* SnZrPb2O6 [Pmm2], -0.75% uniaxial strain along [100]: DFT (PBE) me* 0.37 m₀
* WSnS5 [C2]: WC (remark: doubtful: it includes the strain energy of another functional's geometry) ΔHf -0.24 eV atom⁻¹
* ordered Ge1.5Si1.5N4 [P-6], +1% uniaxial strain along [0001]: DFT (PBEsol) a 7.819 Å, lattice parameter c 3.025 Å, mass per unit volume 4.294 g/cc, nearest-neighbor distance averaged over all atoms 1.769 Å, shortest N nearest-neighbour distance 1.736 Å, longest center-to-vertex distance in the N coordination polyhedron 1.857 Å
* NiCo2FeB4 [Pm]: DFT (PBEsol) (remark: doubtful) density of states within about 0.2 eV of the Fermi energy 0.233 states/eV per atom